DFT results

| Crystal | Space group | Method | Result |
|---|---|---|---|
| tetragonal Br4 I2 Rb2 W1 | I4/mmm | HSE06 | highest W on-site moment magnitude within atom-centered spheres 1.33 Bohr magnetons |
| tetragonal BaPa$_2$Se$_5$ (barium protactinium selenide) | I4/mcm | HSE06 | highest Pa on-site moment magnitude within atom-centered spheres 0.89 Bohr magnetons |
| rhombohedral N6 O1 Os2 Sr6 | R-3 | HSE06 | highest Os on-site moment magnitude within atom-centered spheres 0.55 Bohr magnetons; highest N on-site moment magnitude within atom-centered spheres 0.15 Bohr magnetons |
| triclinic C$_8$H$_{10}$CuN$_6$S$_2$ | P-1 | HSE06 | highest Cu on-site moment magnitude within atom-centered spheres 0.73 Bohr magnetons |
| NiC2O4 | P21/c | HSE06 | highest Ni on-site moment magnitude within atom-centered spheres 1.72 Bohr magnetons |
| rhombohedral Co1 O24 P6 W3 | R3 | HSE06 | highest Co on-site moment magnitude within atom-centered spheres 2.66 Bohr magnetons; highest W on-site moment magnitude within atom-centered spheres 0.45 Bohr magnetons |
| monoclinic Li$_3$Ti$_2$V$_2$O$_8$ (lithium titanium vanadium oxide) | C2/m | HSE06 | highest V on-site moment magnitude within atom-centered spheres 1.97 Bohr magnetons |
| monoclinic Cl2 I4 Rb2 V1 | C2/m | HSE06 | highest V on-site moment magnitude within atom-centered spheres 1.01 Bohr magnetons |
| tetragonal As1 Mn1 O6 Sr2 | I4/m | HSE06 | highest Mn on-site moment magnitude within atom-centered spheres 3.31 Bohr magnetons |
| RbCeMnO4 | Imma | HSE06 | highest Mn on-site moment magnitude within atom-centered spheres 3.39 Bohr magnetons |
| Sr3AtO6 | R-3 | HSE06 | highest O on-site moment magnitude within atom-centered spheres 0.14 Bohr magnetons |
| monoclinic Ba$_2$LaFeO$_5$ (barium lanthanum iron oxide) | P2$_1$/c | HSE06 | highest Fe on-site moment magnitude within atom-centered spheres 3.75 Bohr magnetons; highest O on-site moment magnitude within atom-centered spheres 0.18 Bohr magnetons |
| monoclinic Br4 Cl4 Ga2 Mn1 | C2/m | HSE06 | highest Mn on-site moment magnitude within atom-centered spheres 4.52 Bohr magnetons |
| rhombohedral Rb$_2$PaIr$_3$O$_{12}$ (rubidium protactinium iridium oxide) | R-3m | HSE06 | highest Ir on-site moment magnitude within atom-centered spheres 1.04 Bohr magnetons; highest O on-site moment magnitude within atom-centered spheres 0.13 Bohr magnetons |
| Fe2Sc2O7 | Fd-3m | HSE06 | highest Fe on-site moment magnitude within atom-centered spheres 3.61 Bohr magnetons |
| triclinic TlAg$_2$MoCl$_8$ (thallium silver molybdenum chloride) | P-1 | HSE06 | highest Mo on-site moment magnitude within atom-centered spheres 2.07 Bohr magnetons |